Computed values

Crystal; Symmetry; System; Theory; Remark; Result
tetragonal MoNb₂WO₁₀; P4̄m2, #115; -; PBEsol; -; calculated band-gap energy 0.00 eV
rhombohedral ZnMgO₂; R3̄m, #166; -; PBEsol; -; mean atomic volume 9.5 A^3/atom
orthorhombic Ru₆NbTaTi₄; Amm2, #38; -; PBEsol; -; mean nearest-neighbour (NN) distance of niobium for a coordination number of 8 2.685 angstrom
tetragonal Ni₂SrGe₂; I4/mmm, #139; (101) face, 7.7 Å thick film; r2SCAN+rVV10; doubtful: it includes the strain energy of another functional's geometry; surface formation energy 1.24 J/m²
monoclinic Al₂LiNaO₄; C2/m, #12; -; PBEsol; -; "calculated widest gap in the density of states around E_F 5.578 eV; calculated highest occupied to lowest unoccupied eigenvalue gap 5.578 eV"
orthorhombic RuLuB₄; Pbam, #55; (010) face, 5.7 Å thick film; MACE-MPA-0 (machine-learned potential); -; surface formation energy 2.63 J/m²
NaBiTeSe; P3m1; Co substituting for Na (5-fold site), 1 in 8; PBEsol; -; calculated highest occupied to lowest unoccupied eigenvalue gap 0.000 eV
spinel In₂ZnO₄; -; -; AM05; -; electron effective mass m* 0.17 m_e